Formula & Space group & Method & Rigidity modulus [GPa] & E [GPa] \\
\hline
double perovskite Sr2AlTaO6 & Fm-3m & r2SCAN & 119 & 295 \\
AsRhSb & P2$_1$/c, #14 & r2SCAN & 81 & 202 \\
Al$_3$Ba$_3$Ga$_3$O$_{12}$SrTe & R3c, #161 & r2SCAN & 34 & 90 \\
Co3Ge3Si4 & Im-3m & r2SCAN & 107 & 263 \\
GeO$_4$Pt & P2/m, #10 & r2SCAN & 116 & 302 \\
Cu$_2$Ga$_8$Sr & I4/mmm, #139 & r2SCAN & 32 & 84 \\
AlBe$_{15}$C$_8$ & F$\bar{4}$3m, #216 & r2SCAN & 186 & 426 \\
GePS & Pnma, #62 & r2SCAN & 23 & 56 \\